According to optB88-vdW//rev-vdW-DF2, the decomposition of surface-bound SiClN(CH3)2 to surface-bound N(CH3)2 and SiCl on silicon-terminated tetragonal WSi2(112) (remark: not checked against measurements) has a reaction energy (each species adsorbed separately) of -0.04 eV.
At the RPBE//rev-vdW-DF2 level, Mo(C6H6)(a) → Mo(a) + C6H6(a) on the (111) face of molybdenum (remark: this method puts whole depositions too far uphill) shows a reaction energy (each species adsorbed separately) of 0.84 eV.